Simulation summary

| Formula | Case | Functional | Remark | Result |
|---|---|---|---|---|
| amorphous SiO2 with a surface OH density of 4.1 nm⁻² | C atom (in C11H24N3Zr; bonded to 3 H and N; C-N 1.44 Å; one of 2 alike) of reacted ZrCp(NMe2)3 (turned into C11H24N3Zr (with H from the slab, on O)), θ = 0.69 nm⁻² | PBEsol ΔSCF on r2SCAN+rVV10 geometries | its lab check passed, but had no case like this; one small patch, and a learned potential made the glass; the surface is metastable, as it has a lower form; other products may be lower | EB(C 1s) (adsorbate-free surface E_vac = 0, calibrated to one experimental line) 290.37 eV |
| clean (0001) surface of ruthenium | C atom (bonded to 2 H, O and C) of intact adsorbed BuOH, θ = 0.99 nm⁻² | PBEsol ΔSCF on r2SCAN+rVV10 geometries | its lab check passed, but had no case like this | C 1s XPS peak position on a Fermi-referenced binding-energy scale calibrated with one measured line 286.25 eV |